DFT results

Formula	Symmetry	Case	Functional	Remark	Result
a free-standing (001) film of 6 cation layers cut from polar orthorhombic (Pca21) HfO2	-	polar axis c, 1×2 cell, with 3 × (OH⁻ added on the positive face and H⁺ added on the negative face) per 52 Å² cell	r2SCAN on r2SCAN+rVV10 geometries	not checked against measurements; includes the effect of the field from its faces' net charge; rough, as the bare film leaves this phase	formation energy per pair of surface charges from the clean film and H2O (negative when energetically favoured) -1.542 eV
4H-SiC	P63mc	H on C's site, 4H polytype, quasi-cubic (k) C site, charge +1, H relaxed off the site, no free-carrier scattering, 1e20 defects/cm³	HSE06 (partly with r2SCAN force constants) + T-matrix and Boltzmann transport	the same calculation in r2SCAN missed its lab check on dopants that give free carriers; the defect's scattering is probably a little low; from a small supercell, whose images affect the defect strongly; rough, as an atom is too loosely held to be harmonic	⟨τ_ph-def⁻¹⟩ at 2 THz 7.5 ns⁻¹; ⟨τ_ph-def⁻¹⟩ at 3 THz 130 ns⁻¹; ⟨τ_ph-def⁻¹⟩ at 4 THz 310 ns⁻¹; ⟨τ_ph-def⁻¹⟩ at 6 THz 110 ns⁻¹; ⟨τ_ph-def⁻¹⟩ at 8 THz 160 ns⁻¹; ⟨τ_ph-def⁻¹⟩ at 12 THz 120 ns⁻¹